DFT results

YPt3P (I4mm) by r2SCAN-L -> density of states N(E) averaged over approximately EF ± 0.4 eV 0.423 states/eV per atom